Crystal; Space group; Method; Result
Zr4ZnSn; P4/mcc; r²SCAN; "electrons per atom (filled shells, Zr 4d) 3.2; band centre from the Fermi level (filled shells, Zr 4d) -1.15 eV; electrons per atom (filled shells, Zn 3d) 9.9; band centre from the Fermi level (filled shells, Zn 3d) -7.04 eV; electrons per atom (filled shells, Sn 5s) 1.3; band centre from the Fermi level (filled shells, Sn 5s) -7.89 eV"
Co2CrGa; P4/mmm, no. 123; r²SCAN; "electrons per atom (filled shells, Ga 4p) 2.5; band centre from the Fermi level (filled shells, Ga 4p) -4.20 eV"